Simulation summary

| Compound | System | Method | Remark | Surface segregation energy from a substitutional site in bulk Ru, solute left at its as-cleaved site (negative if bound) [eV] |
|---|---|---|---|---|
| Cl atom at the [1-100]-axis symmetric tilt grain boundary on the (11-21) plane of hcp Ru | solute coverage of one atom per 0.84 nm² | r2SCAN meta-GGA | not checked against measurements; the host has moments that may be an artifact | -6.18 |